Calculated properties

formula, space group, method, result
monoclinic copper iridium fluoride (CuIrF₆), C2/c, HSE06 hybrid DFT, maximum magnitude of the atomic-sphere moment μ(Cu) 0.83 μ_B; maximum magnitude of the atomic-sphere moment μ(Ir) 0.54 μ_B
rhombohedral sodium thallium cerium bromide (Na₂TlCeBr₆), R3, HSE06 hybrid DFT, maximum magnitude of the atomic-sphere moment μ(Ce) 0.99 μ_B
TlMn(SO4)2, P-1, HSE06 hybrid DFT, maximum magnitude of the atomic-sphere moment μ(Mn) 3.38 μ_B
trigonal zirconium vanadium chloride (ZrVCl₆), P-31c, HSE06 hybrid DFT, maximum magnitude of the atomic-sphere moment μ(V) 2.46 μ_B
rhombohedral LiNi₂O₆Te, R3, HSE06 hybrid DFT, maximum magnitude of the atomic-sphere moment μ(Ni) 1.70 μ_B
Sr2YMnO5, Cmc21, HSE06 hybrid DFT, maximum magnitude of the atomic-sphere moment μ(Mn) 3.25 μ_B
monoclinic F₁₂FeH₃K₄Na₂, P2, HSE06 hybrid DFT, maximum magnitude of the atomic-sphere moment μ(Fe) 4.11 μ_B
orthorhombic barium copper scandium oxide (Ba₄Cu₂Sc₂O₉), Fmmm, HSE06 hybrid DFT, maximum magnitude of the atomic-sphere moment μ(Cu) 0.55 μ_B
monoclinic silver lead nickel chloride (Ag₂PbNiCl₈), P2/m, HSE06 hybrid DFT, maximum magnitude of the atomic-sphere moment μ(Ni) 1.67 μ_B; maximum magnitude of the atomic-sphere moment μ(Ag) 0.25 μ_B; maximum magnitude of the atomic-sphere moment μ(Cl) 0.16 μ_B
Ag6HgF12, R-3, HSE06 hybrid DFT, maximum magnitude of the atomic-sphere moment μ(Ag) 0.43 μ_B; maximum magnitude of the atomic-sphere moment μ(F) 0.15 μ_B
monoclinic silver iron oxide (AgFeO₂), C2/c, HSE06 hybrid DFT, maximum magnitude of the atomic-sphere moment μ(Fe) 4.04 μ_B; maximum magnitude of the atomic-sphere moment μ(O) 0.28 μ_B
orthorhombic BMg₂O₅V, Pbam, HSE06 hybrid DFT, maximum magnitude of the atomic-sphere moment μ(V) 1.53 μ_B